- hexagonal Ge1 Pb1 (P63mc, #186), (11-20) biaxial strain, ε∥ = +1.5%, ε⊥ = 0: r²SCAN average distance from each atom to its closest neighbor 2.762 Å, minimum first-shell coordination distance d_min of Pb 2.762 Å, longest Pb–neighbour distance in the first coordination sphere 2.790 Å
- KNaBi2Hf4O12 (Pmm2), +0.5% biaxial strain in the (100) plane: GGA-PBEsol calculated min. direct gap 3.491 eV
- orthorhombic Ti2 W5 (Fmmm, #69), +2% [100] uniaxial strain, lateral dimensions fixed: GGA-PBE electronic density of states near the Fermi level (within about 0.2 eV) 0.861 states/eV per atom
- orthorhombic Al4 Ir1 Ni1 Rh2 (Pmm2, #25): GGA-PBEsol volumetric mass density 9.063 g/cm^3, average distance from each atom to its closest neighbor 2.537 Å, lattice constant a 2.942 Å, unit-cell edge length b 4.195 Å, lattice parameter c 8.381 Å, mean distance between the rhodium site and the 8 closest atoms 2.570 Å
- monoclinic Br1 Cs3 I2 (C2/m, #12), under 1.5 GPa pressure: PBE0@PBE calculated min. direct gap 5.777 eV
- monoclinic Mo1 Se1 Te1 (C2/m, #12): HSE06@PBE calculated VBM–CBM gap 0.93 eV
- orthorhombic Gd1 La1 Ru4 Si4 (Cmmm, #65): GGA-PBEsol average volume per atom 16.9 Å^3/atom
- monoclinic Al1 As4 Ga1 In2 (Cm, #8): HSE06@PBE calculated min. direct gap 0.898 eV
- B-Nb2O5: LDA electron band mass 1.23 m₀ [measured: Nb2O5 (phase not stated): electron mass = 3 m_e (density-of-states)]
- tetragonal Hf1 N5 Nb4 (I4/mmm, #139), +1.5% strain applied along the [001] axis: MACE-MPA-0 (machine-learned potential) strain energy per atom 2.631 meV per atom, tension-positive uniaxial stress 4.960 GPa
- In2PSb (R-3m): LDA density of states at the Fermi level 0.501 states/eV per atom, Voigt–Reuss–Hill shear modulus 26.39 GPa, VRH-averaged elastic modulus E 70.38 GPa, C11 105.2 GPa, C12 52.66 GPa, C13 53.28 GPa
- CoNiO4, sheet, -1% uniaxial strain along a shortest lattice vector: GGA-PBEsol electronic density of states near the Fermi level (within about 0.2 eV) 0.431 states/eV per atom, spin polarization P close to the Fermi level -93.99 %, max. atomic spin moment ms 0.716 Bohr magnetons, strain energy per atom 1.024 meV per atom, uniaxial membrane stress (negative in compression) -1.432 N/m
- fcc Zr: GGA-PBE lattice constant a 4.528 Å, volumetric mass density 6.525 g/cm^3, average distance from each atom to its closest neighbor 3.202 Å [measured: Zr (hexagonal, P63/mmc): density = 6.506 g/cm³ (293 K)]
- B2 ZrRu, under 10 GPa pressure: LDA+SOC calculated VBM–CBM gap 0.00 eV
- trigonal Al3 As1 In3 P5 (P3m1, #156): MACE-MPA-0 (machine-learned potential) wavenumber of the lowest-lying optical phonon at the Brillouin zone centre (negative if imaginary) 38.83 cm-1
- Ga2TeSe (P-6m2), at 2 GPa: PBE+D3(BJ) (remark: without LO-TO splitting) highest-frequency Γ mode without LO–TO splitting 308 cm-1